Simulation summary

monoclinic zirconium dioxide in P2₁/c, silicon at the zirconium position paired with aluminum at the zirconium position, charge 0, spin 1/2, about C1 symmetry, nucleus: Zr with 7 O at 2.04 to 2.36 Å, 2.16 Å from the atom with the most spin / PBEsol on HSE06 geometries (remark: a lower, rearranged state exists; the isotropic part lacks core polarization) / axial ⁹¹Zr hyperfine coupling b (A∥ = a + 2b): -0.37 MHz
hafnia in Pca2₁, oxygen vacancy paired with titanium at the hafnium position, charge +1, spin 1/2, on the O site with 4 Hf at a mean 2.18 Å, about C1 symmetry, nucleus: O with 2 Hf at 2.03 to 2.09 Å and 1 Ti at 2.04 Å, 2.04 Å from the atom with the most spin / HSE06 (remark: the electron may be partly the host's own) / principal ¹⁷O hyperfine value (smallest in size): -2.33 MHz / principal ¹⁷O hyperfine value (middle in size): 4.28 MHz / principal ¹⁷O hyperfine value (largest in size): 4.77 MHz / core-polarization part of the isotropic ¹⁷O hyperfine coupling: 0.36 MHz
F occupying the oxygen site in amorphous 1:1:2 In-Ga-Zn oxide, originally four-coordinate O site, 2.04 Å to In, 2.07 Å to Zn, 2.10 Å to Zn, 2.17 Å to In / DD-PBE0 (remark: a learned potential made the glass; not checked against measurements; one site in one model) / reaction energy of filling the O vacancy (negative if favourable) (from ½F2, charge 0 when empty and +1 when filled, Fermi level at the conduction band minimum): -3.61 eV
one Pb atom on free-standing monolayer 1T-SnS2 with two S vacancies, one in each face and as close as they can be / r²SCAN+rVV10 (remark: not checked against measurements; a trap on the path costs more to leave) / barrier to pass through the sheet from where it lands: 1.49 eV
amorphous oxide of In and Zn in the atomic ratio 1:2, O atom (bonded to 1 In and 2 Zn at 1.92 to 2.05 Å), melt-quench model no. 4, without defects / LAK on r²SCAN geometries (remark: such values missed their lab check; a learned potential made the glass) / quadrupole coupling C_Q of ¹⁷O: 4.92 MHz
Si3N4 on the polar faces of GaN, Si dangling bond (backed by three N) (charge -1; 5.2 Å into the amorphous Si3N4 from the interface at the N face (000-1) of GaN; nearest its centre are Si at 0.0 Å, N at 1.8 Å and N at 1.8 Å) in a stack / PBEsol on HSE06 geometries (remark: atoms' shifts narrowly missed their lab check; one small model of the interface) / initial-state N 1s binding-energy shift caused by the defect (one atom 2.9 Å from the defect's centre): -0.66 eV / initial-state N 1s binding-energy shift caused by the defect (one atom 3.0 Å from the defect's centre): -0.45 eV / initial-state Si 2p binding-energy shift caused by the defect (mean over 2 atoms 3.1 Å from the defect's centre): -0.50 eV / initial-state N 1s binding-energy shift caused by the defect (one atom 3.2 Å from the defect's centre): -0.51 eV / initial-state Si 2p binding-energy shift caused by the defect (one atom 3.3 Å from the defect's centre): -0.78 eV / initial-state N 1s binding-energy shift caused by the defect (one atom 3.5 Å from the defect's centre): -0.41 eV
TiSi2 in Cmcm, interstitial Br, most stable site, Br takes a site of Si and pushes that atom out, Br next to 6 Ti and 7 Si, host Si displaced off the lattice sites / r²SCAN / vibrational energy ħω of Br in the fixed host (lowest of three modes): 16 meV / vibrational energy ħω of Br in the fixed host (middle of three modes): 20 meV / vibrational energy ħω of Br in the fixed host (highest of three modes): 21 meV
amorphous In-Zn oxide (In:Zn = 5:1), O atom (bonded to 4 In; 2.50 Å from the defect) at an O vacancy with one H 2.8 Å away (charge -1; as H on metal; the missing O was bonded to 3 In; the metals nearest to the vacant site are In at 1.5 Å, In at 1.9 Å, In at 2.3 Å, In at 2.8 Å and In at 3.4 Å) / r²SCAN (remark: not checked against measurements; a learned potential made the glass; metals trap two of the electrons, and in HSE06 such forms are almost never as stable as charge +1; without the cell's charged background, about 0.2 eV higher per unit of positive charge; with the core hole its sign may differ) / initial-state O 1s binding-energy shift (relative to its element's mean in the defect-free film): -0.21 eV / initial-state O 1s binding-energy shift (relative to the same atom without the defect): -0.29 eV
titanium mononitride(335) slab in Fm3̄m, unreconstructed Ti-ended (111) vicinal, 2nd-lowest-energy edge termination (PBEsol, midway μ), minimum coordination 3 on Ti, off-stoichiometry of +0.33 N per step period relative to bulk and terraces / PBEsol (remark: not checked against measurements) / surface energy (chemical potentials midway between the pure elements' limits): 3.54 J/m²
amorphous oxide of In and Ga in the atomic ratio 1:2, In atom (bonded to 6 O; 3.67 Å from the defect) at interstitial H (charge -1; as a hydroxyl; nearest metals Ga at 2.5 Å, Ga at 2.5 Å, Ga at 2.5 Å, Ga at 2.6 Å and In at 2.8 Å) / HSE06 on r²SCAN geometries (remark: such values missed their lab check, which had only other elements; a learned potential made the glass; metals trap two of the electrons, and in HSE06 such forms are almost never as stable as charge +1; includes a lasting rearrangement of the glass) / quadrupole coupling C_Q of ¹¹⁵In: -173 MHz
the reaction N2H4* → NH2NH* + H* on Ir(111) precovered with 1.9 (Cp) per nm², 1.61 nm² cell / harmonic transition-state theory on optB88-vdW//rev-vdW-DF2 (remark: the same calculation in rev-vdW-DF2 missed its lab check on clean surfaces' barriers; the layer has a lower arrangement that the search missed; any barrier to entering the layer is left out) / log10 of the reaction probability per collision from the gas (300 °C, if the layer doesn't block it): -0.1
wurtzite aluminum nitride, nitrogen self-interstitial paired with silicon at the aluminum position, charge -1, spin 1/2, about C1 symmetry, nucleus: N with 1 Si at 1.82 Å and 3 Al at 1.89 to 1.90 Å, 1.82 Å from the atom with the most spin, mean of 2 alike / PBEsol on HSE06 geometries (remark: this charge is never the stable one) / isotropic ¹⁴N hyperfine coupling a: 45.3 MHz / axial ¹⁴N hyperfine coupling b (A∥ = a + 2b): 2.67 MHz / quadrupole coupling eQVzz/h of ¹⁴N: 0.91 MHz / net spin on the atom (in its Voronoi cell): 0.073 electrons